compound  space group  case  method  remark  result  experimental value
NbW2  I4/mmm, tetragonal  under biaxial strain of +1.6% in the (001) plane, other dimensions fixed  PET-MAD-S 1.6 (machine-learned potential)  -  minimum optical phonon frequency ω_min at the Γ point (imaginary modes negative) 129.3 1/cm  -
FeCo2NiSi8  P4/mmm  at 4 GPa  LDA  -  mean atomic volume 12 Å³/atom  -
Sr2NbTiO6  P4/mmm, tetragonal  under an applied pressure of 6 GPa  PBEsol  -  mean atomic volume 12 Å³/atom  -
ordered NiGe0.25Si0.75  Pm, monoclinic  -  PET-OMat-S (machine-learned potential)  -  Voigt–Reuss–Hill shear modulus 59.04 GPa; Hill-averaged Young's modulus 157.2 GPa  -
ordered Ge0.25Si0.75  Pmma, orthorhombic  -  PBE  -  mean atomic volume 21 Å³/atom  -
In5Al2As5Sb2  R3m, rhombohedral  -  PBEsol  -  calculated band-gap energy 0.0 eV  -
Ge4Si3C  P3m1  -  r2SCAN  doubtful: it includes the strain energy of another functional's geometry  enthalpy of formation 0.3 eV atom⁻¹  -
Y2ScAlN4  R-3m  +1.5% biaxial strain in the (10-10) plane  HSE06  -  calculated band-gap energy 1.3 eV  -
ilmenite-type MnNiO3  -  +1.5% [1-100] uniaxial strain  PBE  not the ground state  mean atomic volume 10 Å³/atom  -
ScB6N7  Fmm2, orthorhombic  -  r²SCAN+D3(BJ)  -  ρ_calc 2.663 g cm⁻³; ⟨dNN⟩ 1.474 Å; lattice parameter a 6.127 Å; lattice parameter b 18.95 Å; length of lattice vector c 4.465 Å; mean distance between the scandium site and the 3 closest atoms 1.956 Å  -
ordered Sn0.5Ge0.5Bi2Se4  -  two-dimensional (2D) nanosheet, in-plane εxx = εyy = +2.4%  PET-OMAD-S (machine-learned potential)  -  E_strain 5.537 meV per atom; avg. in-plane σ2D (tension > 0) 1.744 N/m  -
27R-SiC  R3m  +1% biaxial strain in the (0001) plane  LDA  -  harmonic average of the effective mass of holes over crystal directions 0.641 mₑ  SiC (6H, P63mc): hole mass = 1 m_e (p-type, Hall measurements)